Calculated properties

crystal  symmetry  theory  remark  formation energy referenced to the I4̄2m phases of AcZn₂PN₄ and AcZn₂PAs₄ [meV/atom]
AcZn2PAs2N2  Fmm2  r²SCAN  doubtful: the cell and its end members may not have kept one structure  180.6